DFT-r2SCAN gives orthorhombic CaZn₂Sn₂ (Fmmm) a mass per unit volume of 5.824 g cm⁻³, an avg. NN distance rNN of 2.752 Å and a mean Sn–neighbor distance (8 nearest neighbors) of 3.002 Å.
DFT-HSE06 predicts that orthorhombic Ti₂IrRh (Cmcm) has a calculated VBM–CBM gap of 0.00 eV.
DFT-r2SCAN predicts that chalcopyrite ZnSnN₂(110) surface (8.4 Å film) has a valence band maximum below the vacuum level of 5.54 eV.
BEEF-vdW gives a neutral Co vacancy (next to 6 Co) in rhombohedral Ta₄Co₇Ag (R3̄m) (36-atom cell) a mean density of states in a window of roughly ±0.4 eV centred on EF of 1.441 states/eV per atom, a spin polarization near the Fermi level of -9.71 %, a total spin moment per cell of 6.879 μB and a largest atomic spin magnetic moment of 1.135 μB.
optB88-vdW gives a neutral Ga antisite on the Sn site in tetragonal Ag₂GaSnSe₄ (I4̄) (40-atom cell) a mean density of states in a window of roughly ±0.4 eV centred on EF of 0.254 states/eV per atom.
HSE12 predicts that hexagonal IrAl₃ (P6₃/mmc) has a mean density of states in a window of roughly ±0.4 eV centred on EF of 0.157 states/eV per atom.
PBE0 predicts that As substituting for S (site 5 of 6) in Cd2Hg3ZnS6 (P3m1) (1 in 24) (remark: doubtful: the run may have ended in a false, metastable or unconverged electronic or spin state) has a calculated width of the largest electronic gap close to EF of 0.835 eV, a total spin moment per cell of 0.000 μB and a largest atomic spin magnetic moment of 0.000 μB.
SCAN predicts that orthorhombic Ag₃PSe₄(100) surface (Pmn2₁) (15.7 Å film) has a CBM depth below vacuum of 4.33 eV.
DFT-r2SCAN gives monoclinic BaScAuSe₃ (P2₁/m) a calculated width of the largest electronic gap close to EF of 0.406 eV and a calculated electronic gap between occupied and empty levels of 0.406 eV.
DFT (LDA) gives the (010) surface of InSb2Se (P-1) (14.0 Å film) a calculated VBM–CBM gap of 0.69 eV.
r²SCAN+D3(BJ) gives a neutral Zn vacancy in hexagonal Sc₂Zn₃Al (P6₃/mmc) (36-atom cell, from the pure elements) a formation energy E_f of 1.87 eV.
DFT-r2SCAN predicts that L-Mg₂NF(001) surface (7.5 Å film) has a CBM depth below vacuum of 1.87 eV.
DFT-HSE06 predicts that cubic HfPtNiZn (F4̄3m) has a mean density of states in a window of roughly ±0.4 eV centred on EF of 0.459 states/eV per atom.
BEEF-vdW gives a neutral Ru vacancy (site 3 of 7) in Ti3Ta2Nb2Ru7 (Pm) (28-atom cell, from the pure elements) (remark: doubtful: it includes the strain energy of another functional's geometry) a formation energy E_f of 2.23 eV.
rVV10 gives a Sb atom occupying a Te lattice site (site 2 of 4) in monoclinic WMoS₂Te₂ (Pm) (1 in 8) a substitution energy E_sub of 1.02 eV.
optPBE-vdW gives monoclinic InGa₂As₂Sb(010) surface (Cm) (8.4 Å film) (remark: doubtful: it includes the strain energy of another functional's geometry) an E_surf of 0.56 J/m2.
SevenNet-0+D3(BJ) (machine-learned potential) predicts that InBN2 (I-42d) has a compression modulus of 212 GPa.
DFT-PBEsol predicts that orthorhombic Ba₃Ga₂Ge₂(010) surface (Immm) (10.0 Å film) has a mean density of states in a window of roughly ±0.2 eV centred on EF of 0.673 states/eV per atom.
DFT-HSE06 gives tetragonal ordered TaW₀.₂Mo₀.₈ (P4/mmm) (remark: doubtful: it includes the strain energy of another functional's geometry) a formation energy per atom of -0.19 eV per atom.
HSE12 gives monoclinic Rb₂CaSn₂Se₄ (C2/m) a calculated minimum direct band gap of 1.439 eV.
DFT-HSE06 predicts that monoclinic ZrTiN (C2/m) has a mean density of states in a window of roughly ±0.2 eV centred on EF of 0.521 states/eV per atom.
DFT-r2SCAN gives monoclinic LaCu₄Al₈ (C2/m) a mean density of states in a window of roughly ±0.4 eV centred on EF of 0.269 states/eV per atom.
RS-DDH predicts that a neutral native Ge interstitial in monoclinic Fr₂GeAs₂ (C2/c) (30-atom cell) has a calculated width of the largest electronic gap close to EF of 1.228 eV and a calculated electronic gap between occupied and empty levels of 1.228 eV.
WC gives rhombohedral Ba₂PtAl (R3m) (remark: doubtful: it relaxed to a cell whose proportions differ from the given one's by over 8%) a volume of 35.7 Å^3/atom.